Calculated properties

gaseous AsS (name: arsenic monosulfide) was studied in CCSD(T)//ωB97X-D3(BJ) (remark: not checked against measurements), where its vertical IE equals 7.80 eV, its adiabatic ionisation energy equals 7.81 eV, its vertical EA equals 1.39 eV, its adiabatic electron affinity equals 1.60 eV and its E(neutral) − E(anion) at the anion's equilibrium geometry equals 1.63 eV.
Within DFT (LDA), ZrO2 with the monoclinic P21/c structure, Sr acceptors on 6.25% of the cation sublattice, O-site vacancies (3.12%) providing charge compensation (on a (001) polar-phase template at +2% epitaxial strain, in its own energetically favored orientation, one Zr30Sr2O62 quasirandom configuration) (remark: not checked against measurements) is found to have a calculated bandgap (counting any defect levels) of 3.37 eV.
the reaction chain-C6* → CCCCC* + C* on Si-terminated tetragonal MoSi2(112) (chain-C6: a chain of bare carbon atoms) was studied in harmonic transition-state theory on rev-vdW-DF2 (remark: this method missed its lab check on barriers; the surface itself rearranges; only an estimate, as no saddle converged), where its log10 of the forward rate coefficient in s⁻¹ at 200 °C equals -6.2, its log10 of the forward rate coefficient in s⁻¹ at 300 °C equals -2.7, its log10 of the forward rate coefficient in s⁻¹ at 400 °C equals -0.2 and its lg(k_rev/s⁻¹) at 300 °C, site-normalised, unit coverages equals 4.2.
Within PBE0-D3(BJ), the gas-phase reaction ZnH2 + NH3 → ZnH(NH2) + H2 is found to have an imaginary frequency of the transition state (absolute value) of 1390 cm^-1, a N-H distance of the breaking bond at the TS of 1.376 Å, a Zn-H distance of the breaking bond at the TS of 1.910 Å, a length of the incipient H-H bond at the saddle point of 1.009 Å and a length of the incipient Zn-N bond at the first-order saddle point of 1.974 Å.
an isolated neutral P–Cl atom pair (projectile: Cl, target: P at rest, energy: lab frame, scattering: classical, potential: repulsive part, state: lowest found) was studied in scalar-relativistic r2SCAN (remark: not checked against measurements), where its nuclear stopping cross section at 214 eV equals 345 eV Å², its nuclear stopping cross section at 643 eV equals 566 eV Å², its nuclear stopping cross section at 2145 eV equals 824 eV Å² and its nuclear stopping cross section at 6434 eV equals 1040 eV Å².
The reaction Ru(tmm)(CO)3 → Ru(tmm)(CO)2* + CO* (Ru(tmm)(CO)3 = tricarbonyl(trimethylenemethane)ruthenium) at a full inhibitor layer of acetylacetone (enol) (bound by Hacac → C5H7O2* + ½ H2; 2.7 per nm²) on bare (111) face of copper (cell footprint 1.48 nm², gas pressure set to 10 Pa) was studied in transition-state theory on rev-vdW-DF2//r2SCAN+rVV10 (remark: not checked against measurements; from a constrained structure, not a true saddle; the inhibitors move aside, over an unknown barrier; the product can fall back, so it assumes a further step that takes 1 s; the top may be a constrained point on the way into the layer; with estimated vibrations), where its log10 of the net rate per site in s⁻¹ at 150 °C, for this reaction in the absence of competing ones equals -11.6, its log10 of the net rate per site in s⁻¹ at 250 °C, for this reaction in the absence of competing ones equals -11.0 and its log10 of the net rate per site in s⁻¹ at 350 °C, for this reaction in the absence of competing ones equals -11.3.
Within rev-vdW-DF2, the cleavage of adsorbed SiCl2I into adsorbed SiClI and one Cl adatom on the Si-terminated (021) face of TiSi2 in the C49 structure (lattice constants ordered a < c < b) (remark: the barrier may be far too high, as the path may not begin at the reactant's lowest pose) is found to have a length of the breaking Si-Cl bond in the transition state of 2.72 Å, a ν_imag of the transition state (magnitude, slab frozen) of 14 cm^-1, a total net Bader charge of the adsorbed species in the TS geometry of -0.77 e and a zero-point energy correction to the forward activation energy of -0.01 eV.
V-doped 2H-MoS2 (P63/mmc) with 2% of Mo sites substituted (3.7×10²⁰ cm⁻³) (layered bulk, neutral dopants in a periodic supercell, undoped r2SCAN+rVV10 lattice parameters, without SOC) was studied in TASK on r2SCAN+rVV10 geometries (remark: not checked against measurements), where its impurity potential seen by holes 0.31 eV from E_V at a crystal momentum transfer of 0.46 Å⁻¹ (rms matrix element × V_cell) equals 120 eV Å³.
Within DFT-HSE06, Mg on Al's site in CuAu-ordered GaAlAs2 (P-4m2) (an ordered alloy, with the pure elements as reservoirs) (remark: not checked against measurements) is found to have a formation energy ΔE_f with the Fermi level at the center of the bandgap of 0.43 eV, a thermodynamically stable charge state at E_F = E_VBM + E_g/2 of -1 e and an energy of formation for net charge -1 with the electron chemical potential at the VBM of 1.35 eV.
Within optB88-vdW//r2SCAN+rVV10, the reaction O-[C3H9Si]* + MoOCl4 → O-MoCl4(O[C3H9Si])* at a full inhibitor layer of (dimethylamino)trimethylsilane (bound by SiMe3(NMe2) + H* → SiC3H9* + C2H7N; 2.7 per nm²) on amorphous Al2O3 with 7.2 OH per nm² (1.11 nm² cell) (remark: not checked against measurements; one patch of a glass that a learned potential made; the slab has a lower form) is found to have an energy of the adsorbed products relative to the separated reactants of -1.10 eV.
Within r2SCAN molecular dynamics, one impact of a neutral 25 eV Ar atom on clean Si(100)-p(2×2) (buckled dimers) + 10.2 Cl/nm² (incident along the normal, aimed at a point 0.1 Å from the highest Si atom, on a line that passes 1.85 Å from Cl 1.0 Å above the top and 0.10 Å from Si at the top, slab at 0 K, depths below the host's highest atom, negative above it) (remark: one trajectory, not a mean) is found to have a potential energy change at 53 fs of 9.92 eV, a potential energy change at 77.9 fs of 16.11 eV, a potential energy change at 101.9 fs of 14.20 eV, a potential energy change at 125.9 fs of 14.71 eV, a potential energy change at 167.9 fs of 15.49 eV and a potential energy change at 545.7 fs of 8.00 eV.
one Ru adatom at the triangular-microfaceted B step of the Ni(111) surface was studied in transition-state theory on r2SCAN+rVV10 with RPBE's prefactor (remark: this method missed its lab check on barriers; the adatom is metastable, as it's lower once it enters or rearranges the surface; only a scale, as the barrier is under 3 kT), where its terrace diffusion hop rate per path at 250 °C equals 1.8e+11 s⁻¹ and its terrace diffusion hop rate per path at 400 °C equals 3.1e+11 s⁻¹.
A Zn atom (bonded to 4 O at 1.89 to 2.16 Å) in InGaZnO4 quenched into the amorphous state at 270 K ps⁻¹ (sample 4, generated by quenching, no defect introduced) was studied in LAK on r2SCAN geometries (remark: such values missed their lab check; a learned potential made the glass), where its zinc-67 quadrupolar coupling C_Q equals 40.2 MHz.
Within r2SCAN+rVV10//rev-vdW-DF2, N2H4 on Ru(0001) with preadsorbed ethylbenzene (1.3 molecules/nm²) (1.59 nm² cell, PhEt: ethylbenzene) (remark: the same calculation in rev-vdW-DF2 missed its lab check on clean surfaces; the clean surface's cell may differ in width) is found to have a weakening of adsorption relative to the clean surface (positive if weaker) of 0.43 eV.
C_{O}-V_{O} in monoclinic zirconium oxide (charge +1, spin 1/2, on the O site with 4 Zr at a mean 2.21 Å and the O site with 3 Zr at a mean 2.09 Å, about C1 symmetry, nucleus: O with 4 Zr at 2.14 to 2.34 Å, 2.67 Å from the atom with the most spin) was studied in r2SCAN on HSE06 geometries (remark: this charge is never the stable one), where its ¹⁷O quadrupole coupling constant equals -0.92 MHz and its Voronoi atomic spin population ρ equals 0.065 electrons.
Within B3LYP-D4/C-PCM with 12 explicit outer waters, aqueous [AlCl(OH)(H2O)4]⁺ (octahedral, singlet) is found to have an average aluminum–chlorine bond length of 2.419 Å, an average Al–OH bond length of 1.827 Å, an average Al–OH₂ bond length of 1.934 Å, a total number of HBs donated to the outer solvating waters of 8 and a H-bond count with outer waters (solute as acceptor) of 5.
a 3-monolayer-thick MoS2 film stacked as AbA BaB AbA (registry given bottom first, anions in caps) was studied in DFT (LDA) (remark: not checked against measurements), where its V_2 − V_1 (mean electrostatic potential at each layer's atoms, layers numbered from the bottom) equals 12.9 mV and its V_3 − V_2 (mean electrostatic potential at each layer's atoms, layers numbered from the bottom) equals -12.9 mV.
the reactant-side complex (gas-phase ligand exchange, RhCl(PF3)2 + Zn(C2H5)2 → Rh(C2H5)(PF3)2 + Zn(C2H5)Cl) (S = 0) was studied in PW6B95-D3(BJ)//ωB97X-D3(BJ) (remark: not checked against measurements), where its H − H(separated reactants) at 298 K equals -82.5 kJ/mol.
an isolated neutral Rh–W atom pair (lowest state found, referenced to the free atoms) was studied in scalar-relativistic ωB97M-V (remark: not checked against measurements), where its interaction energy at a separation of 0.4 Å equals 7529.6 eV, its interaction energy at a separation of 0.45 Å equals 5220.8 eV, its interaction energy at a separation of 0.5 Å equals 3676.0 eV, its interaction energy at a separation of 0.6 Å equals 1966.5 eV, its interaction energy at a separation of 0.7 Å equals 1120.5 eV and its interaction energy at a separation of 0.8 Å equals 650.5 eV.
Within rev-vdW-DF2, the reaction Sc(acac)3(g) + 3 [AlH(CH3)2]2(g) → Al3Sc(s) + 3 Al(acac)(CH3)2(g) + 6 CH4(g) (acac: acetylacetonate) (remark: this method missed its lab check, putting depositions too far uphill) is found to have an electronic energy change of the reaction, ΔE of -4.07 eV, a ΔG at 200 °C with each gas at 1 bar of -6.29 eV, a ΔG at 300 °C with each gas at 1 bar of -6.81 eV and a ΔG at 400 °C with each gas at 1 bar of -7.32 eV.
CCC on Si-terminated CoSi2(111) was studied in rev-vdW-DF2 (remark: this method missed its lab check; the surface itself rearranges), where its formation energy referenced to gas-phase CH4 and H2 equals 6.39 eV.
tetragonal (P42/nmc) ZrO2 with Nb on 12.5% of the cation sites and compensating vacancies on 3.12% of the cation sites (stress-free, one quasi-random Zr27Nb4O64 cell) was studied in r2SCAN+rVV10, where its mean q_B(Nb) equals 2.86 e, its mean q_B(Zr) equals 2.70 e and its mean q_B(O) equals -1.32 e.
an isolated neutral P–Pt atom pair (lowest electronic state found, head-on collision, vs. center-of-mass energy) was studied in scalar-relativistic LDA (remark: not checked against measurements), where its apsis of the collision at 300 eV equals 0.817 Å, its apsis of the collision at 1000 eV equals 0.583 Å and its apsis of the collision at 3000 eV equals 0.4098 Å.
Within transition-state theory on RPBE//r2SCAN+rVV10, the etch step *TiF2 + HF(g) → *TiF2-F + H (on 1 O) (HF splitting its H-F bond; once the site has reacted with 2 HF) on clean anatase TiO2 (101) slab (A = 1.16 nm² per surface cell) (remark: not checked against measurements; a lower path may exist) is found to have a log10 of the rate in s⁻¹ at which a free site reacts over the barrier with the gas at 1 Torr, 25 °C of -1.9, a log10 of the rate in s⁻¹ at which a free site reacts over the barrier with the gas at 1 Torr, 250 °C of 0.0, a log10 of the rate in s⁻¹ at which a free site reacts over the barrier with the gas at 1 Torr, 600 °C of 1.0, a log10 of the kinetic constant in s⁻¹ for the adsorbed molecule passing over the barrier at 25 °C of 5.4 and a log10 of the kinetic constant in s⁻¹ for the adsorbed molecule passing over the barrier at 250 °C of 8.4.
the gas-phase dissociative ionization e⁻ + GeHF2Cl → GeHFCl⁺ + F + 2 e⁻ was studied in PBE0-D3(BJ)//ωB97X-D3(BJ) (remark: not checked against measurements), where its reaction threshold energy from thermochemistry at 0 K equals 13.76 eV.
Within scalar-relativistic Hartree-Fock, an isolated neutral Se–Ba atom pair (lowest state found, referenced to the free atoms) (remark: not checked against measurements) is found to have an interaction energy at a separation of 0.7 Å of 933.1 eV, an interaction energy at a separation of 0.8 Å of 567.9 eV, an interaction energy at a separation of 0.9 Å of 359.3 eV, an interaction energy at a separation of 1 Å of 238.1 eV, an interaction energy at a separation of 1.1 Å of 162.8 eV and an interaction energy at a separation of 1.2 Å of 112.8 eV.
Within HSE06 on r2SCAN geometries, an O atom (bonded to 3 In and 1 Zn; 3.04 Å from the defect) at an O vacancy (charge 0; the missing O was bonded to 3 In and 1 Ga; nearest metals Ga at 1.8 Å, In at 2.0 Å, In at 2.4 Å, In at 2.5 Å and Ga at 3.5 Å) in amorphous InGaZnO_x (In/Ga/Zn molar ratio 2/1/2) (remark: such values missed their lab check; a learned potential made the glass) is found to have a C_Q (e²qQ/h) of ¹⁷O of 3.33 MHz.
Within RPBE//PBE0-D3(BJ), the gas-phase reaction Al(C2H5)2(acac) → AlH(C2H5)(acac) + C2H4 (acac: acetylacetonate) (remark: the same calculation in ωB97M-V missed its lab check on main-group barriers) is found to have an enthalpy of activation at 298 K for a single step of 205.5 kJ/mol.
The added Zr atom (originally bonded to 6 F) carrying 1 C2H5 (the surface has 1 F fewer) on β-ZrF4(100) bearing one additional ZrF4 unit (A = 1.54 nm² per surface cell) was studied in r2SCAN+rVV10, where its atomic charge of Zr from Bader analysis equals 2.60 e, its Q_Bader(ligands, total) equals -0.32 e, its distance the Zr atom is displaced outwards equals 0.03 Å, its minimum Zr-surface bond length equals 2.08 Å and its number of remaining Zr–surface bonds equals 4.
SiH3(NMe2) adsorbed on 4H-SiC(0001), with one H on each top Si atom (associative (non-dissociative) adsorption at 1.02 nm⁻²) was studied in rev-vdW-DF2//r2SCAN+rVV10 (remark: not checked against measurements), where its adsorbate binding energy E_b (more negative = stronger binding) equals -0.33 eV.
Within B2GP-PLYP-D3(BJ)//ωB97X-D3(BJ), the gas-phase dissociative ionization e⁻ + CoCl2(PMe3) → CoCl2⁺ + PMe3 + 2 e⁻ (remark: not checked against measurements) is found to have a reaction threshold energy from thermochemistry at 0 K of 11.99 eV.
Within harmonic transition-state theory on rev-vdW-DF2, SiFCH3* → SiCH3* + F* on Ni/Si-terminated NiSi(111) (remark: this method missed its lab check on barriers) is found to have a log10 of the forward rate coefficient in s⁻¹ at 200 °C of 7.5, a log10 of the forward rate coefficient in s⁻¹ at 300 °C of 8.4, a log10 of the forward rate coefficient in s⁻¹ at 400 °C of 9.0 and a lg(k_rev/s⁻¹) at 300 °C, site-normalised, unit coverages of 1.1.